- tetragonal TaYSi (space group P4/nmm, No. 129): DFT-r2SCAN states at the Fermi level per eV per atom of its element (Y 4d) 0.41, states at the Fermi level per eV per atom of its element (Ta 5d) 0.43, states at the Fermi level per eV per atom of its element (Si 3p) 0.063
- rhombohedral Sn2Pd4ScY (space group R-3m, No. 166): DFT-r2SCAN states at the Fermi level per eV per atom of its element (Y 4d) 0.55, states at the Fermi level per eV per atom of its element (Sc 3d) 0.64, states at the Fermi level per eV per atom of its element (Pd 4d) 0.27, states at the Fermi level per eV per atom of its element (Sn 5s) 0.033, states at the Fermi level per eV per atom of its element (Sn 5p) 0.53
- tetragonal Ir2FeMo (space group I4/mmm, No. 139): DFT-r2SCAN states at the Fermi level per eV per atom of its element (Mo 4d) 0.56, states at the Fermi level per eV per atom of its element (Fe 3d) 0.62, states at the Fermi level per eV per atom of its element (Ir 5d) 0.48
- orthorhombic Ni12LaB6 (space group Cmc21, No. 36): DFT-r2SCAN states at the Fermi level per eV per atom of its element (La 5d) 0.42, states at the Fermi level per eV per atom of its element (La 4f) 0.049, states at the Fermi level per eV per atom of its element (Ni 3d) 0.45, states at the Fermi level per eV per atom of its element (B 2p) 0.24
- tetragonal Pt3RhBa2Ge4 (space group P-4m2, No. 115): DFT-r2SCAN states at the Fermi level per eV per atom of its element (Ba 5d) 0.47, states at the Fermi level per eV per atom of its element (Rh 4d) 1.09, states at the Fermi level per eV per atom of its element (Pt 5d) 0.34, states at the Fermi level per eV per atom of its element (Ge 4s) 0.041, states at the Fermi level per eV per atom of its element (Ge 4p) 0.50
- rhombohedral Al7Pd2Sc3 (space group R-3m, No. 166): DFT-r2SCAN states at the Fermi level per eV per atom of its element (Sc 3d) 0.99, states at the Fermi level per eV per atom of its element (Pd 4d) 0.14, states at the Fermi level per eV per atom of its element (Al 3p) 0.25
- monoclinic TaTi5C6 (space group C2/m, No. 12): DFT-r2SCAN states at the Fermi level per eV per atom of its element (Ti 3d) 0.23, states at the Fermi level per eV per atom of its element (Ta 5d) 0.19, states at the Fermi level per eV per atom of its element (C 2p) 0.13
- orthorhombic Fe6TiSi5 (space group Immm, No. 71): DFT-r2SCAN states at the Fermi level per eV per atom of its element (Ti 3d) 0.006, states at the Fermi level per eV per atom of its element (Fe 3d) 0.075, states at the Fermi level per eV per atom of its element (Si 3p) 0.003